{"formula": "orthorhombic HClP7F35", "sg": "Amm2", "xc": "r²SCAN+rVV10", "theoretical density [g cm⁻³]": 2.56, "energy relative to competing phases [meV/atom]": 8, "cohesive energy per atom [eV per atom]": 4.07}
{"formula": "orthorhombic MoCu3AsSe3", "sg": "Cmc21", "xc": "r2SCAN", "E_f [eV per atom]": -0.33}
{"formula": "tetragonal Ta2SrO6", "sg": "P4/m", "case": "(111) face", "xc": "r2SCAN", "γ_surf [J m-2]": 1.31}
{"formula": "orthorhombic AlCo3Fe7Mn", "sg": "Pmm2", "xc": "r2SCAN", "shear modulus G [GPa]": 93, "modulus of elasticity in tension [GPa]": 236}
{"formula": "Ti2TaV3C4", "sg": "R-3m", "xc": "r2SCAN", "theoretical density [g cm⁻³]": 7.19, "energy relative to competing phases [meV/atom]": 13, "cohesive energy per atom [eV per atom]": 6.94, "Fermi-level density of states [per eV per atom]": 0.28}
{"formula": "CaAl2O4", "sg": "P21/m", "xc": "r²SCAN+U ΔSCF, scaled to measurement", "Ce³⁺ 4f→5d_1 excitation energy [eV]": 3.41, "E_em(Ce³⁺, 5d → 4f) [eV]": 3.06}
{"formula": "triclinic Bi16Ge3Si9O49", "sg": "P1", "xc": "HSE06", "theoretical band-gap energy [eV]": 4.96}
{"formula": "CuMg2AlTe4", "sg": "I-42m", "case": "interstitial H", "xc": "r²SCAN+rVV10, against HSE06's band edges", "donor ionization energy ΔE_D from the conduction band edge [eV]": 1.56, "acceptor ionization energy ΔE_A from the valence band edge [eV]": 0.98, "depth of the defect's deepest level from the nearer band edge [eV]": 0.98, "formation energy of H_i⁺ at the VBM [eV]": 0.85}
{"formula": "trigonal Mo6WTi21N30", "sg": "P-31m", "xc": "r2SCAN", "mean atomic volume [Å^3/atom]": 9.8}
{"formula": "cubic Pt2La2O7", "sg": "Fd-3m", "xc": "PBEsol", "theoretical density [g cm⁻³]": 9.00, "energy relative to competing phases [meV/atom]": 5}
{"formula": "orthorhombic Ni3Ge2", "sg": "Pmma", "xc": "PBEsol", "E_f [eV per atom]": -0.36}
{"formula": "triclinic VNi7La16O24F16", "sg": "P1", "xc": "r²SCAN+U", "shear modulus G [GPa]": 48, "modulus of elasticity in tension [GPa]": 125}